DFT results

Calculations on a Zn atom (bonded to 4 O at 1.91 to 2.14 Å) in amorphous gallium zinc oxide with an atomic Ga:Zn ratio of 1:5 (defect-free, quenched sample 3) with r2SCAN with semicore states (remark: such values missed their lab check; a learned potential made the glass) yield a QCC C_Q for Zn-67 of 46.2 MHz.
Calculations on Zr(NMe2)4 adsorbed on Ge(100)-(2×1), with one OH and one H on each dimer, and every OH on the same side of the row (coverage 0.78 per nm², intact) with HSE06-D3//r2SCAN+rVV10 (remark: not checked against measurements; at best metastable, as a reacted form is lower in r2SCAN+rVV10) yield a binding energy to the surface (negative if bound) of -1.35 eV.